Calculated properties

| Formula | System | Theory | Remark | 0 K thermochemical limit for the reaction [eV] |
|---|---|---|---|---|
| the gas-phase ion-pair formation e⁻ + Ru(Me-amd) → Ru⁺ + Me-amd⁻ + e⁻ | Me-amd: N,N'-dimethylacetamidinato | ωB97M-V//ωB97X-D3(BJ) | not checked against measurements; a ground state's spin is unsure; an atom's spin-orbit lowering may be too small | 8.17 |
| the gas-phase dissociative ionization e⁻ + BiPh3 → BiPh2⁺ + Ph + 2 e⁻ | - | r2SCAN-D4//ωB97X-D3(BJ) | not checked against measurements | 9.09 |
| dissociative (e,2e) reaction of gas-phase BFI2 leading to neutral BI2 and the F⁺ ion | - | PBE0-D3(BJ)//ωB97X-D3(BJ) | not checked against measurements | 24.15 |
| gas-phase ion-pair formation e⁻ + C6F5 → C6F4⁺ (SMILES Fc1c#cc(F)c(F)c1F) + F⁻ + e⁻ | parent molecule: pentafluorophenyl radical | r2SCAN-D4//ωB97X-D3(BJ) | not checked against measurements | 10.40 |
| OH⁻ formation from H3PO4 by gas-phase DEA with loss of neutral PO(OH)2 | parent molecule: phosphoric acid | B2GP-PLYP-D3(BJ)//ωB97X-D3(BJ) | not checked against measurements | 3.34 |
| gas-phase dissociative electron attachment e⁻ + TiCl3(SMe) → TiCl2(SMe) + Cl⁻ | - | PBE0-D3(BJ)//ωB97X-D3(BJ) | not checked against measurements | 0.46 |
| gas-phase dissociative electron attachment e⁻ + VO(OiPr)3 → V(OiPr)3⁻ + O | - | B2GP-PLYP-D3(BJ)//ωB97X-D3(BJ) | not checked against measurements | 6.27 |
| gas-phase dissociative electron attachment e⁻ + ZnCl2(py) → ZnCl(py)⁻ (as loosely held pieces) + Cl | py: pyridine | r2SCAN-D4//ωB97X-D3(BJ) | not checked against measurements | 3.06 |
| gas-phase dissociative electron attachment e⁻ + SiCl2(OtBu) → SiCl(OtBu)⁻ + Cl | - | r2SCAN-D4//ωB97X-D3(BJ) | not checked against measurements | 2.49 |
| WF4 + H⁻ channel of DEA to gaseous WHF4 | - | PBE0-D3(BJ)//ωB97X-D3(BJ) | not checked against measurements | 1.78 |
| gas-phase dissociative ionization e⁻ + SnH2(NHMe2) → SnH2 + HNMe2⁺ + 2 e⁻ | - | r2SCAN-D4//ωB97X-D3(BJ) | not checked against measurements | 9.06 |
| dissociative electron capture by gaseous V(OH)3 to form the V(OH)2⁻ anion and neutral OH | - | CCSD(T)//ωB97X-D3(BJ) | not checked against measurements; a ground state's spin is unsure | 3.76 |
| neutral loss of NH2 on electron ionization of gaseous AlCl(NH2)2 (products: AlCl(NH2)⁺ + NH2 + 2 e⁻) | - | CCSD(T)//ωB97X-D3(BJ) | not checked against measurements | 11.89 |
| dissociative (e,2e) reaction of gas-phase GeH2(NH2)2 leading to neutral GeH(NH2)2 and the H⁺ ion | - | B2GP-PLYP-D3(BJ)//ωB97X-D3(BJ) | not checked against measurements | 16.96 |
| gas-phase dissociative ionization e⁻ + ZnCl(StBu) → Zn(StBu)⁺ + Cl + 2 e⁻ | - | r2SCAN-D4//ωB97X-D3(BJ) | not checked against measurements | 12.07 |
| gas-phase ion-pair formation e⁻ + AcOMe → OAc⁻ + CH3⁺ + e⁻ | parent molecule: methyl acetate | ωB97M-V//ωB97X-D3(BJ) | not checked against measurements | 10.28 |